Simulation summary

When SnSiGe2 (C2/m) is calculated with DFT-LDA, the lowest ω_opt(Γ) (< 0 if imaginary) is 51.40 cm⁻¹.